Compound; Theory; Result
CH3C(CH2)NH on Ni/Si-terminated NiSi(111); rev-vdW-DF2; "shortest bond from adsorbate C to surface Si 1.92 Å; shortest bond from adsorbate N to surface Si 1.75 Å; longest C-C bond length within the adsorbate 1.54 Å; C-N bond length within the adsorbate 1.47 Å"
CH3CH2CHC adsorbed on Si-terminated NbSi2(10-12); rev-vdW-DF2; "shortest bond from adsorbate C to surface Si 1.81 Å; shortest bond from adsorbate C to surface Nb 2.23 Å; longest C-C bond length within the adsorbate 1.52 Å"